Computed values

Within r²SCAN+rVV10, Tl2HgZnS4 (space group P3m1) is found to have a ρ_calc of 7.01 g cm⁻³, an energy relative to the most stable decomposition products of 61 meV atom⁻¹ and an E_coh of 2.84 eV atom⁻¹.